Computed values

r²SCAN+rVV10//rev-vdW-DF2 gives the reaction AlH(CH3)2* → AlH(CH3)* + CH3* on Al/Ni-terminated NiAl(110) precovered with 2.4 (Cp) per nm² (1.64 nm² cell) (remark: the same calculation in rev-vdW-DF2 missed its lab check on clean surfaces' barriers; the search may have missed a lower arrangement of the layer) a reverse reaction barrier with respect to separately adsorbed products of 0.38 eV. one-shot HSE06 on r²SCAN+rVV10 orbitals and geometries predicts that a free-standing (001) film of 6 cation layers cut from antipolar orthorhombic (Pbca) HfO2 (indexed on a 10.0 × 5.2 × 5.0 Å cell, bare, doped with 2 Al for Hf and 1 O vacancy per 52 Å² cell, dopants in the middle layers) (remark: not checked against measurements; the doped film is only metastable; the k-mesh can miss a band edge) has an ionization energy of the surface with the higher vacuum level of 7.85 eV, an IP (surface with the lower vacuum level) of 7.43 eV, an electron affinity (E_vac − EC), higher-E_vac face of 3.02 eV, a lower-vacuum-level-side electron affinity of 2.60 eV and a calculated energy gap (counting any surface states) of 4.83 eV. r2SCAN meta-GGA gives the Ge-C pair (Ge on Si's site and C off-centre on a vacant Ni site) in nickel monosilicide (space group Pnma) (MnP type structure, 96-site supercell, 3.04 Å apart, on lattice sites 2.39 Å apart, sharing no host neighbours, C beside 4 Si and 1 Ni) a shortest carbon-silicon distance of 1.89 Å and a displacement of C from the ideal lattice site of 0.91 Å. rev-vdW-DF2//r²SCAN+rVV10 predicts that the reaction SiHCl3(g) → SiHCl2* + Cl* (dissociative adsorption; SiHCl2 goes to the Ge atom and Cl to the Sn atom) at the two atoms of one dimer (bare Ge and bare Sn) on otherwise H-passivated Ge(001)-2×1 surface (2.56 nm² cell) (remark: not checked against measurements) has a reactant adsorption energy (negative if bound) of -0.40 eV and a reaction energy relative to the separated reactants of -1.13 eV. r2SCAN meta-GGA gives interstitial In near the a-HfO2/a-In3GaZn2O8 interface (1.0 Å into the amorphous HfO2 from interface 1, bonded to 4 O at charge +3, bonded to 1 In + 3 O at charge +1) (remark: one site in one model; includes a wider rearrangement of the stack; not converged with the cell's size; the same calculation in HSE06 missed its lab check) an effective correlation energy U for defect charge q = +2 of -0.59 eV. scalar-relativistic ωB97M-V predicts that an isolated pair of neutral Ta and Hg atoms (lowest electronic state found, relative to the separate atoms) (remark: not checked against measurements; lacks spin-orbit coupling, which matters here) has a pair potential V(r) at r = 2 Å of 5.263 eV, a pair potential V(r) at r = 2.2 Å of 2.159 eV, a pair potential V(r) at r = 2.4 Å of 0.742 eV, a pair potential V(r) at r = 2.6 Å of 0.129 eV and a pair potential V(r) at r = 2.8 Å of -0.110 eV. CCSD(T)//ωB97X-D3(BJ) gives the gas-phase dissociation 4-MeOC6H4NH2 → C7H7O (SMILES COc1cc[c]cc1) + NH2 (parent molecule: 4-methoxyaniline) (remark: not checked against measurements) a D_0 of 4.38 eV. r2SCAN meta-GGA predicts that a recoiling Sb atom in aluminium antimonide (space group F-43m) (bonded to 4 Al, 144-atom cell at 0 K, kicked about 3° off [100], 52° from pointing at a bonded neighbour, on a line that passes 2.0 Å from the Al atom 4.7 Å ahead, one trajectory after a recoil of 13.1 eV) (remark: not checked against measurements) has a trajectory maximum of E_pot − E_pot(perfect crystal) of 10.84 eV. RPBE gives interfacial C in the Mo(110)/Si3N4(0001) coincidence interface (beta polymorph of Si3N4) (one solute atom per 1.05 nm², matched at 15:2 surface cells, rotated by 19.5°, Si3N4 strained by 3.6% and 1.5%) (remark: the same calculation in r2SCAN missed its lab check; an idealized interface, with no sites tried inside the Si3N4; a lower structure may exist; the fracture surfaces are metastable) a Rice-Wang ΔW_sep per solute, solute retained on the cleaved Mo surface (< 0 embrittling) of 0.12 eV. PBEsol ΔSCF on r²SCAN+rVV10 geometries gives a surface Ti atom (bonded to 8 Si, and to Br of the adsorbate; 0.1 Å above the adsorbate-free surface's top heavy atom; one of 2 alike) beside reacted SiBr4 (split into Br2Si (on Si and Ti) and 2 × Br (on Ti)) on pristine (001) facet of C54-type TiSi2 (coverage 0.64 per nm²) (remark: its lab check passed, but had no case like this; the thin slab distorts; the surface is metastable, as it has a lower form; other products may be lower) an EB(Ti 2p3/2) − EB(substrate Ti 2p3/2) of 0.72 eV. HSE06 hybrid DFT predicts that an Ag_{Hf} center in hafnium zirconate (space group Pc) (polar orthorhombic phase, Hf and Zr in alternate (001) planes, charge -2, spin 1/2, about C1 symmetry, nucleus: O with 2 Zr at 2.12 to 2.19 Å, 1 Hf at 2.19 Å and 1 Ag at 2.21 Å, 2.21 Å from the atom with the most spin) has an isotropic hyperfine interaction with the oxygen-17 nucleus of -43.9 MHz, a ¹⁷O anisotropic hfi parameter (A∥ − a)/2 of -15.0 MHz, a Voronoi spin population of the atom of 0.088 electrons, a PAW-sphere s spin population of the atom of 0.006 electrons and an integrated p spin density inside the atomic PAW sphere of 0.076 electrons. PBE0-D3(BJ)/SMD//B3LYP-D4 gives the cleavage of the Si–N bond of the silicon nitride cluster model Si(NHSiH3)2(NH2)-NHSiH3 by HF in aqueous solution (3 further explicit waters, etchant at 1 mol/L, associative path) (remark: this method missed its lab check; in ωB97M-V/SMD it lies below a neighboring minimum, so is no barrier from that side) a Gibbs energy ΔG at 25 °C of transition state 2 (2 hydrogen transfers) referenced to infinitely separated reactants of 18.5 kJ mol⁻¹. r2SCAN meta-GGA predicts that an O atom (bonded to 3 Ga; 2.84 Å from the defect) at an O vacancy holding two H (charge 0; as two H on metals; the missing O was bonded to 1 In and 2 Ga; nearest metals Ga at 1.6 Å, Ga at 2.1 Å, In at 2.4 Å, Ga at 3.2 Å and Ga at 3.6 Å) in amorphous In-Ga oxide (In:Ga = 1:5) (remark: not checked against measurements; a learned potential made the glass; with the core hole its sign may differ) has an O 1s XPS binding energy shift (initial-state approximation) referenced to the mean of all O sites in the defect-free film of 0.24 eV and an O 1s binding energy shift in the initial-state approximation, relative to the same atom without the defect of -0.04 eV. rev-vdW-DF2//r²SCAN+rVV10 gives the etch step PF3(g) → F (on 1 Si) + PF2 (on 1 N and 1 Si) (PF3 breaking its P-F bond) on clean β-Si3N4(0001) surface (1.50 nm² cell) (remark: not checked against measurements; a barrierless path may exist; the path starts from an adduct; the saddle covers only a later part of the step; the surface is metastable, as it has a lower form) an activation energy from the adsorbed state of 0.06 eV and a ΔETS vs. isolated reactants of -1.41 eV. r2SCAN meta-GGA predicts that Ni substituting for Si at the coherent interface of C54 TiSi2(001) with O-terminated α-quartz SiO2(0001) (substituting for Si 0.4 Å from the interface plane, towards the SiO2, one solute atom per 0.59 nm², matched at 1:1 surface cells, rotated by 0.1°, SiO2 strained by -2.9% and -3.4%, with a the shortest axis and c the longest) (remark: not checked against measurements; an idealized interface, with no sites tried inside the SiO2) has a ΔE_seg from a substitutional site in bulk TiSi2 (negative = attractive) of -1.58 eV. RPBE on rescaled r²SCAN geometries gives He trapped at a vacancy of Al in titanium trialuminide (space group I4/mmm) (the lowest of the inequivalent Al sites, He next to 4 Ti and 8 Al) (remark: not checked against measurements) a ZPE-uncorrected E_bind(He_i–vacancy) with attraction taken as positive of 2.47 eV and an Eb(He–vacancy) for interstitial He (positive = bound, incl. r²SCAN ZPE) of 2.52 eV. HSE06 on r²SCAN geometries predicts that Cd on Si's site at the perfect screw dislocation in elemental silicon (space group Fd-3m) (Burgers vector 1/2⟨110⟩, line along ⟨110⟩, core structure: glide set, reconstructed with a double period, one defect per 15.4 Å of line) (remark: the same calculation in r2SCAN missed its lab check) has a segregation energy to the dislocation with EF at VBM + 0.22 eV, sign chosen so that positive means attraction of 1.43 eV and a segregation energy to the dislocation with EF at VBM + 0.95 eV, sign chosen so that positive means attraction of 0.99 eV. RPBE-D3//r²SCAN+rVV10 predicts that SiH3(NMe2) adsorbed on bare amorphous HfO2 (coverage 0.84 per nm², intact) (remark: not checked against measurements; one small patch, and a learned potential made the glass) has a ΔE_ads (negative means binding) of -1.63 eV. ωB97M-V/SMD//B3LYP-D4 gives transition state 2 of the Si(NH2)3-NH2 + OH⁻ reaction in water (Si-N cleavage, silicon nitride cluster model) (6 further explicit waters, etchant at 1 mol/L, associative path; at this point: H transfer) a bond order (Wiberg) of the Si–N linkage to the departing fragment of 0.73, an intrinsic atomic orbital partial charge on the central silicon atom of 1.69 e and a net atomic charge of the leaving N from IAO population analysis of -1.01 e. r²SCAN+rVV10 predicts that SiH(NMe2)3 adsorbed on bare In0.5Ga0.5As(110) (coverage 0.69 per nm², intact) (remark: the alloy is an ordered stand-in) has a length of the shortest adsorbate-to-surface N-In bond of 2.45 Å, a maximum adsorption-induced Si–N bond length change of 0.078 Å and a maximum adsorption-induced C–N bond length change of 0.032 Å. HISS gives a Se_{O} center in β-gallia (space group C2/m) (on the O site with 4 Ga neighbours at a mean 2.01 Å, net spin 0 μB at charge +4 and 1 μB at charge +3, in a metastable form at charge +3) (remark: it has rearranged away from the named sites; one charge is never the lowest (negative U); an unsure charge correction; the host also self-traps holes; such barriers missed their lab check, and real ones can be far lower) a ΔEb for hole capture, q = +3 (classical, from potential energy curves along the configuration coordinate) of 0.09 eV. HISS predicts that interstitial O near the a-Al2O3/a-In3GaZn2O8 interface (2.4 Å into the amorphous In3GaZn2O8 from interface 1, bonded to 2 Ga + 1 O at charge +2, bonded to 2 Ga + 1 Zn at charge -2) (remark: one site in one model; shallow levels aren't counted; the defect moves or rebonds away from this site; its depth differs with its charge) has a lowest-formation-energy charge state with the Fermi level at the valence band edge of amorphous In3GaZn2O8 of 2 e and a stable charge state at the CBM of amorphous In3GaZn2O8 of -2 e. r²SCAN ΔSCF on r²SCAN+rVV10 geometries predicts that a surface Zr atom (bonded to 6 O, and to O and C of the adsorbate; 0.9 Å below the adsorbate-free surface's top heavy atom) beside intact adsorbed CO2 on clean m-ZrO2(-111) (coverage 0.75 per nm²) (remark: its lab check passed, but had no case like this; less sure for a transition metal in a compound) has an EB(Zr 3d5/2) − EB(substrate Zr 3d5/2) of 0.24 eV, an initial-state contribution to the Zr 3d5/2 core-level shift relative to the substrate peak of 0.16 eV and a Zr 3d5/2 core-level shift from the substrate line (final-state part only) of 0.08 eV. G0W0@ωB97X-D3(BJ)//ωB97X-D3(BJ) gives gaseous AlMe2 (name: dimethylaluminium) (remark: not checked against measurements) an electron binding energy of occupied level 1, numbered downward from the highest with degenerate levels taken together of 7.3 eV, an electron binding energy of occupied level 2, numbered downward from the highest with degenerate levels taken together of 10.0 eV, an electron binding energy of occupied level 3, numbered downward from the highest with degenerate levels taken together of 10.4 eV, an electron binding energy of occupied level 4, numbered downward from the highest with degenerate levels taken together of 12.4 eV, an electron binding energy of occupied level 5, numbered downward from the highest with degenerate levels taken together of 13.1 eV and an electron binding energy of occupied level 6, numbered downward from the highest with degenerate levels taken together of 13.8 eV. HSE06 hybrid DFT gives a Fe_{Al} center in YAG (yttrium aluminum garnet) (space group Ia-3d) (on the 24d site with 4 O neighbours at a mean 1.77 Å) a Fe–O nearest-neighbour bond length for charge -1 of 1.95 Å and an off-centre displacement of the Fe atom at charge -1 of 0.00 Å. r²SCAN+rVV10 predicts that the band of the bend of OH bonded to Si (one mode per cell) at the reacting site after the step O-HfCl3* + H2O → O-HfCl2(OH)* + HCl (earlier: HfCl4 binds at O-H and loses Cl as HCl) on OH-terminated α-cristobalite SiO2(101) with 4.9 single Si-OH groups per nm² (1.6 nm² cell) (remark: not checked against measurements; the product may have lower forms) has an absolute IR intensity A per cell (E-field perpendicular to the surface) of 82 km/mol. r²SCAN+rVV10 predicts that the band of the O-H stretch of weakly hydrogen-bonded OH bonded to three La (the higher in wavenumber of 2 such; 2 modes per cell) at the reacting site after the step O-H* + HfCl4 → O-HfCl3* + HCl on hydroxylated hexagonal La2O3(0001), with 10.0 OH per nm² (1.2 nm² cell) (remark: not checked against measurements; one of several forms of this termination; the product may have lower forms) has an absolute IR intensity A per cell (E-field perpendicular to the surface) of 43 km/mol. r2SCAN meta-GGA predicts that a Zn atom (neighbours O at 1.83, 1.83 and 2.00 Å; nearest metal Zn at 2.98 Å; 2.14 Å from the defect) at an O vacancy (charge +2; the missing O was bonded to 1 In and 3 Zn; nearest metals Zn at 2.1 Å, Zn at 2.3 Å, In at 2.6 Å, Zn at 2.9 Å and Zn at 2.9 Å) in amorphous indium-zinc oxide (1:2 In:Zn) (remark: such values missed their lab check; a learned potential made the glass) has a C_Q (e²qQ/h) of ⁶⁷Zn of 50.8 MHz and an EFG asymmetry parameter η of 0.74. HSE06 on r²SCAN geometries gives an O atom (bonded to 2 Ga and 2 Zn; 3.38 Å from the defect) at interstitial H (charge -1; as a hydroxyl; nearest metals Ga at 2.4 Å, Ga at 2.5 Å, Zn at 2.8 Å, Ga at 2.9 Å and Ga at 3.0 Å) in amorphous gallium-zinc oxide (5:1 Ga:Zn) (remark: such values missed their lab check; a learned potential made the glass; metals trap two of the electrons; includes a lasting rearrangement of the glass; the sign means little, as η is near 1) a ¹⁷O quadrupole coupling constant (C_Q) of 3.28 MHz. r²SCAN on HSE06 geometries predicts that the Sc_{Ga}–Zn_{Ga} complex in wurtzite gallium(III) nitride (charge 0, spin 1/2, about Cs symmetry, nucleus: Ga with 4 N at 1.93 to 1.96 Å, 1.95 Å from the atom with the most spin) has a nuclear quadrupole coupling constant (NQCC) of gallium-69 of 11.4 MHz and a Voronoi spin population of the atom of -0.005 electrons. DFT (PBEsol) gives Mg and Mo co-doped wurtzite GaN (37.5% and 12.5% of cation sites, respectively) (stress-free, one quasi-random Ga24Mg18Mo6N48 cell) (remark: not checked against measurements) an a lattice parameter of 3.298 Å and a cell parameter c of 5.204 Å. HSE06-D3(BJ)//r²SCAN+rVV10 predicts that the etch step *Al + *NH2 + HF(g) → *Al-F + NH3(g) (HF turning NH2 into NH3; once the site has reacted with 1 HF) on slab of AlN(10-10) with one OH adsorbed at each top-layer Al site and one H at each top-layer N site (0.93 nm² cell) (remark: not checked against measurements; the surface is metastable, as it has a lower form) has an E_ads of the reactant (negative if bound) of -0.68 eV, a reaction energy from separated reactants to separated products of -1.07 eV and a reaction energy ΔE at the most favourable site found (isolated reactants to isolated products) of -1.07 eV.